PBE gives Sr₂HfNbO₆ (I4/m) a near-Fermi-level density of states (DOS, window half-width ≈ 0.2 eV) of 0.258 states/eV per atom.
PET-OMAD-S (machine-learned potential) predicts that MgSnN2 (R3m) has a formation energy of -0.34 eV per atom.
PBEsol gives Hf₂Zr₂C₃N (R-3m) (+1.2% biaxial strain in the (0001) plane) a V/N of 12.5 A^3/atom.
PET-OMat-S (machine-learned potential) gives Rb2PdTe2 (Immm) (-1.5% biaxial strain in the (001) plane) an elastic strain energy of 3.206 meV/atom and a direction-averaged in-plane stress σip (positive for tension) of -0.963 GPa.
SevenNet-l3i5 (machine-learned potential) predicts that Fe₃Co₃Zn₂C₂ (P4mm) (+1% biaxial strain in the (001) plane) has a V/N of 10.8 A^3/atom.
LDA gives LiSrP (P-62m) a hole effective mass (harmonic mean over directions) of 0.280 m_0.
PBEsol gives CoNbO₄ (Cmmm) (at 15 GPa) a near-Fermi-level density of states (DOS, window half-width ≈ 0.2 eV) of 0.339 states/eV per atom.
PBEsol predicts that a 2D sheet of SnSe (on the lattice of GeSe) has a computed band gap of 0.89 eV.
rVV10 gives BP (Fmm2) a mass per unit volume of 2.042 g/cm³, an average nearest-neighbor distance of 1.861 Å, a length of lattice vector a of 3.227 Å, a unit-cell parameter b of 7.551 Å, a c lattice constant of 5.578 Å and a smallest separation between any boron atom and another atom of 1.861 Å. Experimentally, BP (sphalerite, F-43m) has a density of 2.97 g/cm³ (theoretical (X-ray) density).
r2SCAN predicts that InGaO3 (R3c) (+1.5% uniaxial strain along [0001]) has a softest optical mode frequency at q = 0 (negative if unstable) of 136.9 cm-1.
rev-vdW-DF2 predicts that Ga2B2N3As (Pmm2) (at 8 GPa) has a V/N of 12.0 A^3/atom.
PBE predicts that LiAl₅S₈ (F-43m) (remark: doubtful) has a conduction-band effective mass of 0.33 m_0.